We ran LDA on LiInOTe [Pmm2, No. 25] (+1.6% biaxial strain parallel to (001)) and found that its density of electronic states g(E) within roughly 0.2 eV on either side of the Fermi level is 0.230 states/eV per atom and its mean Fermi velocity ⟨v_F⟩ is 4.256 10⁵ m/s.
When ordered W₀.₅Mo₀.₅ [Cmmm, No. 65] (-1.5% biaxial strain parallel to (001)) is calculated with PET-OMat-S (machine-learned potential), the softest optical mode frequency at q = 0 (negative if unstable) is 138.5 cm^-1.
We ran PBEsol+D3(BJ) on ordered AlSe₀.₇₅S₀.₂₅ [P3m1, No. 156] (-0.8% biaxial strain parallel to (0001)) and found that its average volume per atom is 22.7 A^3/atom.
We ran rev-vdW-DF2 on ordered CsPbCl₀.₅Br₂.₅ [Fmm2, No. 42] (-2.4% biaxial strain parallel to (010)) and found that its average electron effective mass is 0.24 m_e.